Simulation summary

At the r²SCAN level, cubic Pb2Mg3Li in Pn-3m, no. 224 shows a minimum over directions of the r2SCAN phonon-limited resistivity ρ at room temperature of 35.71 μΩ cm, a resistivity ratio of the least conductive to the most conductive direction at the r2SCAN level of 1.00, a phonon-limited resistivity at 77 K from the Ziman formula (r2SCAN) of 5.95 μΩ cm, a temperature coefficient of the phonon-limited resistivity at room temperature of 0.363 % per K, a Drude relaxation time at room temperature (r2SCAN) of 8.7 fs and a r2SCAN plasma frequency of 3.96 eV.
According to the bands' velocities (r²SCAN, with PBEsol's spin-orbit correction), BaZn2Sn2 in P4/nmm has a bare plasma frequency from the r2SCAN functional, after any correction for spin-orbit effects of 4.47 eV.
At the r²SCAN level, orthorhombic AlNd3Te6 in Cmc2_1, no. 36 shows a r2SCAN electron-phonon coupling constant λ at a doping of 0.1 electrons per atom of 0.36, a logarithmic average phonon frequency ω_log at a doping of 0.1 electrons per atom in r2SCAN of 9.3 meV, an anisotropic Tc at a doping of 0.1 electrons per atom (r2SCAN) of 0.2 K and a r2SCAN-calculated critical temperature for superconductivity at an electron doping level of 0.1 per atom of 0.2 K.
At the r²SCAN level, monoclinic RuInO4 in P2/c, no. 13 shows a calculated band gap Eg of 0.91 eV.
According to r²SCAN+rVV10, tetragonal RuNb4Ta4 in I4/mmm, no. 139 has a volume per atom of 17.2 Å^3/atom.
At the r²SCAN level, the (102) surface of Ta2Mo in I4/mmm shows a surface energy per unit area of 2.95 J/m2.
According to r²SCAN, the (101) surface of Hf2Ti3C4 in C2/m has a surface energy per unit area of 2.11 J/m2.
At the r²SCAN+U level, NiGaCrO4 in P4122 shows a phonon mean free path at 50% cumulative lattice thermal conductivity at room temperature (BTE, r2SCAN+U) of 296.9 nm and a four-phonon contribution to the total scattering rate of heat-carrying phonons at room temperature (BTE, r2SCAN+U) of 2.5 %.
At the r²SCAN+rVV10 level, tetragonal Bi4AuRh in P4/mmm, no. 123 shows a bandwidth of hyperbolic dispersion of 0.00 eV, a C*ab of 4, a L* of 81, a colour coordinate a* of 4, a b* (yellowness/blueness) of -2 and a lowest of the three principal plasma energies of 5.25 eV.
At the an optimally tuned hybrid (PBE-based) level, Ca2Hf7O16 in R-3 shows a tuned short-range Hartree–Fock exchange fraction of 28.3 % and a Wannier spread Ω of the orbital used for tuning of 1.07 Å².
According to AMSET without the carriers' screening of phonons (r²SCAN's bands fitted to HSE06's, with spin-orbit coupling), ScGaS3 in Cmc21 has a POP share of the total electron scattering rate at 900 K (pure crystal) of 99 %, an AMSET peak σS² along the most favourable axis divided by σS² along the least favourable axis at equal n-type doping and 900 K of 75.1, a peak n-type thermoelectric power factor S²σ at 900 K along the most favorable axis, from AMSET of 17.3 μW/(cm K²), an electron conductivity σn at 900 K (10¹⁹ electrons/cm³, AMSET) of 8 S/cm and an electron drift mobility μ computed using AMSET at a carrier density of 10¹⁹ cm⁻³ and 900 K of 5 cm2/V·s.
According to Boltzmann equation in r²SCAN+rVV10, with Hg's mass set to 63.5, tetragonal ordered Mg0.5Hg0.5Te in I-42d, no. 122 (temperature: 300, mass of: Hg, mass: 63.5) has a Tr(κph)/3 at room temperature from the phonon Boltzmann equation at the r2SCAN level, with one atomic species assigned a different mass of 1.39 W/m·K, a largest principal value of the r2SCAN BTE lattice thermal conductivity tensor at room temperature with the mass of one element artificially altered of 1.39 W/m·K, a smallest principal component of the lattice thermal conductivity tensor at room temperature from the Boltzmann transport equation with r²SCAN and a modified mass for one element of 1.39 W/m·K, a lattice thermal conductivity anisotropy κ_max/κ_min at room temperature with one element's mass changed (BTE, r2SCAN) of 1.00, a direction-averaged κL at room temperature without isotope scattering (r2SCAN phonon BTE, modified atomic mass for one element) of 1.40 W/m·K and a r²SCAN BTE mode-averaged phonon linewidth normalized by frequency at room temperature with mass substitution on one element of 2.92 %.
At the r²SCAN+rVV10 level, the cubic ordered In0.25Ga0.75As (100) surface in P-43m, no. 215 shows a surface energy per unit area of 0.97 J/m2.
According to r²SCAN+rVV10, rhombohedral AlInMnS4 in R3m, no. 160 has a site magnetic moment (max.) of 4.32 μ_B, a saturation magnetization of 0.00 T and an energy advantage of parallel spin alignment over the best alternative arrangement of -13 meV per magnetic atom.
According to r²SCAN, the monoclinic Pt8Ho2B (001) surface in Pm, no. 6 has a surface energy per unit area of 1.38 J/m2.
At the r²SCAN+rVV10, an upper bound level, AgZn2InTe4 in I-42m shows an energy gain from the polar distortion of 0.0 meV/atom and a ferroelectric switching barrier of 0.0 meV/atom.